DFT results

Crystal, Symmetry, Theory, Result
Sc2Mo3Si4, P21/c, DFT-r2SCAN, Sc 3d PDOS at EF (states/eV/Sc atom) 0.23; Mo 4d PDOS at EF (states/eV/Mo atom) 0.62; Si 3p PDOS at EF (states/eV/Si atom) 0.063
monoclinic CaMg3Zn3, P21/m, DFT-r2SCAN, Ca 3d PDOS at EF (states/eV/Ca atom) 0.78; Zn 3d PDOS at EF (states/eV/Zn atom) 0.005